DFT results

Within r²SCAN+U with independent particles and r²SCAN+U's gap, at long wavelengths, orthorhombic Al2VO5 [Cmcm] is found to have a zero-frequency birefringence at the independent-particle level of 0.064 and an index of refraction n(λ → ∞) at the independent-particle level of 2.13.
orthorhombic CaSi2O5 [Pbam] was studied in r²SCAN with independent particles and HSE06's gap, at long wavelengths, where its zero-frequency birefringence at the independent-particle level equals 0.031 and its index of refraction n(λ → ∞) at the independent-particle level equals 1.75.